DFT results

TiWNb2Si4 (Pmm2, #25), substitutional Mo on the W site, 1 in 4 | HSE12s | DOS within ~0.4 eV of E_F 0.370 states/eV per atom
Ca3Sn (P63/mmc), neutral Ca-on-Sn antisite, 24-atom cell | GGA-PBEsol | DOS within ~0.4 eV of E_F 0.724 states/eV per atom
Sn4S3Se3Te2 (Pm, #6), substitutional P on the S site (site 3 of 3), 1 in 6 | LDA | DOS within ~0.4 eV of E_F 0.248 states/eV per atom
Fe25Al2 (I4/mmm, #139), middle pair | GGA-PBEsol (remark: doubtful) | DOS within ~0.4 eV of E_F 1.339 states/eV per atom | spin polarisation in the vicinity of the Fermi level 1.50 % | total magnetic moment per cell 6.521 Bohr magnetons | maximum site-projected spin moment 1.525 Bohr magnetons
Rh3Ti (Pm-3m, #221) | LDA | DOS within ~0.4 eV of E_F 0.872 states/eV per atom
Al5Ti4 (I4/mmm, #139), neutral Ti antisite on the Al site (next to 8 Al and 4 Ti), 27-atom cell | mBEEF | DOS within ~0.4 eV of E_F 0.791 states/eV per atom
In8Ir3Cu (Pm-3m, #221) | HSE | DOS within ~0.4 eV of E_F 0.398 states/eV per atom | maximum zone-centre phonon frequency ω_max of the modelled cell 171.7 1/cm | ΔH_mix relative to IrIn2 (Fm-3m) and CuIn2 (Fm-3m) -9.172 meV per atom
SnNi6Y12 (Im-3, #204), substitutional Pd on the Ni site, 1 in 12 | HISS | DOS within ~0.4 eV of E_F 0.621 states/eV per atom
TiZr7N8 (P4/mmm, #123), neutral Zr monovacancy (site 1 of 3), 32-atom cell | r²SCAN+SOC | DOS within ~0.4 eV of E_F 0.342 states/eV per atom
Sn2Al3ZnCa3 (P31m, #157), neutral Al monovacancy, 27-atom cell | AM05 | DOS within ~0.4 eV of E_F 0.332 states/eV per atom
AgLa2Si3 (Fmmm, #69), neutral Ag antisite on the Si site (site 2 of 2), 24-atom cell | LDA | DOS within ~0.4 eV of E_F 0.484 states/eV per atom
IrMg4Ca (Pmma, #51) | GGA-PBEsol | DOS within ~0.4 eV of E_F 0.501 states/eV per atom
Al8Mn4Ca (I4/mmm, #139), substitutional Ni on the Mn site, 25% Ni | r²SCAN | DOS within ~0.4 eV of E_F 0.438 states/eV per atom | spin polarisation in the vicinity of the Fermi level -29.42 % | total magnetic moment per cell 8.926 Bohr magnetons | maximum site-projected spin moment 3.245 Bohr magnetons
CaLaRh2 (P4/mmm), neutral Rh-on-La antisite, 32-atom cell | HSE | DOS within ~0.4 eV of E_F 0.387 states/eV per atom
LaFeAl4 (Pmma) | TM | DOS within ~0.4 eV of E_F 0.612 states/eV per atom
ZnPd14Sc (P4/mmm, #123), neutral Zn antisite on the Pd site (site 3 of 5), 32-atom cell | GGA-PBEsol | DOS within ~0.4 eV of E_F 1.044 states/eV per atom